First-principles data

We ran DFT (r2SCAN) on LaMoN<sub>3</sub> (Ama2) and found that its r2SCAN electronic dielectric constant is 9.26.
When O<sub>2</sub>Sr (P1) is calculated with DFT (r2SCAN), the r2SCAN electronic dielectric constant is 3.30.
We ran DFT (r2SCAN) on NaO<sub>3</sub>Sb (C2/c) and found that its r2SCAN electronic dielectric constant is 2.99.
Experimentally, AlN (P63mc) has an electronic permittivity of 4.6. We ran DFT (r2SCAN) on layered hexagonal AlN and found that its r2SCAN electronic dielectric constant is 4.30.